DFT results

Task: estimate the r2SCAN+U+rVV10 result for K3Fe2Br8 (P-1).
Answer: main component V_zz of the EFG tensor at Fe 10.6 ×10²¹ V/m² and iron electric field gradient (EFG) asymmetry parameter 0.11

Task: estimate the r2SCAN result for Pt2Cu5Al (Pbam, orthorhombic).
Answer: main component V_zz of the EFG tensor at Al 2.65 ×10²¹ V/m², aluminum electric field gradient (EFG) asymmetry parameter 0.09, Al quadrupolar coupling magnitude 9.40 MHz and highest pure quadrupole resonance frequency of aluminum 2.81 MHz